Calculated properties

WSiC2 (P3m1, trigonal), neutral silicon vacancy (V_Si) (site 1 of 2), 32 atoms per supercell by rSCAN → average DOS within approximately ±0.4 eV of the Fermi level 0.366 states/eV per atom
HfSn3S8 (Cm, monoclinic), bismuth substitutional on tin (Bi_Sn) (site 3 of 3), site fraction 1/6 by PBE+D3(BJ) (remark: doubtful: it relaxed to a cell whose proportions differ from the given one's by over 8%) → calculated occupied-unoccupied gap 0.000 eV
CaF2-type cobalt disilicide by r²SCAN+rVV10 → average DOS within approximately ±0.4 eV of the Fermi level 0.340 states/eV per atom
ordered Hf0.5Zr0.5S2 (P2_1/m, monoclinic) by GLLB-SC → calculated energy band gap 1.9 eV